Simulation summary

Compound  System  Theory  Remark  Energy with respect to the monoclinic-phase film [meV per formula unit]
silicon-doped Hf0.5Zr0.5O2, antipolar orthorhombic phase (Pbca), dopant concentration 6.25% of cation sites  clamped to the polar phase's (001) plane at +2% biaxial strain, in its own lowest orientation, one quasi-random Hf15Zr15Si2O64 cell  DFT-LDA  not checked against measurements  95.3
tetragonal P42/nmc HfO2 with Si substituting 6.25% of the cations  clamped to the polar phase's (001) plane at +3% biaxial strain, in its own lowest orientation, one quasi-random Hf30Si2O64 cell  DFT (r2SCAN)  the same calculation in r2SCAN+rVV10 missed its lab check; the tetragonal cell is distorted, and is tetragonal only on average  57.4
tetragonal P42/nmc ZrO2 with Ge substituting 6.25% of the cations  clamped to the polar phase's (111) plane at +3% biaxial strain, in its own lowest orientation, one quasi-random Zr30Ge2O64 cell  r2SCAN+rVV10  this method missed its lab check; the tetragonal cell is distorted, and is tetragonal only on average  -9.5
germanium-doped Hf0.5Zr0.5O2, antipolar orthorhombic phase (Pbca), dopant concentration 6.25% of cation sites  clamped to the polar phase's (001) plane at +3% biaxial strain, in its own lowest orientation, one quasi-random Hf15Zr15Ge2O64 cell  DFT-LDA  not checked against measurements  114.9
Pca2₁ Hf0.5Zr0.5O2 with 6.25% Al on cation sites, compensated by vacancies on 1.56% of O sites  clamped to the polar phase's (001) plane at +3% biaxial strain, in its own lowest orientation, one quasi-random Hf15Zr15Al2O63 cell  DFT-LDA  not checked against measurements  78.5
silicon-doped ZrO2, antipolar orthorhombic phase (Pbca), dopant concentration 6.25% of cation sites  clamped to the polar phase's (111) plane at +2% biaxial strain, in its own lowest orientation, one quasi-random Zr30Si2O64 cell  DFT-LDA  not checked against measurements  37.2
tetragonal (P42/nmc) HfO2:Al with Al at a cation-site fraction of 6.25% and compensating V_O at an O-site fraction of 1.56%  clamped to the polar phase's (111) plane at +3% biaxial strain, in its own lowest orientation, one quasi-random Hf30Al2O63 cell  HSE06 on r2SCAN+rVV10 geometries  the same calculation in r2SCAN+rVV10 missed its lab check; the tetragonal cell is distorted, and is tetragonal only on average  30.9
tetragonal (P42/nmc) ZrO2:Y with Y at a cation-site fraction of 6.25% and compensating V_O at an O-site fraction of 1.56%  clamped to the polar phase's (111) plane at +3% biaxial strain, in its own lowest orientation, one quasi-random Zr30Y2O63 cell  r2SCAN+rVV10  this method missed its lab check; the tetragonal cell is distorted, and is tetragonal only on average  13.4
Al-doped antipolar orthorhombic Pbca ZrO2 with 6.25% Al on the cation sites and 1.56% charge-compensating O vacancies on the O sites  clamped to the polar phase's (001) plane at +3% biaxial strain, in its own lowest orientation, one quasi-random Zr30Al2O63 cell  DFT (PBEsol)  not checked against measurements  105.7
tetragonal (P42/nmc) Hf0.5Zr0.5O2 with Ga on 6.25% of the cation sites and compensating vacancies on 1.56% of the O sites  clamped to the polar phase's (111) plane at +3% biaxial strain, in its own lowest orientation, one quasi-random Hf15Zr15Ga2O63 cell  HSE06 on r2SCAN+rVV10 geometries  the same calculation in r2SCAN+rVV10 missed its lab check; the tetragonal cell is distorted, and is tetragonal only on average  21.0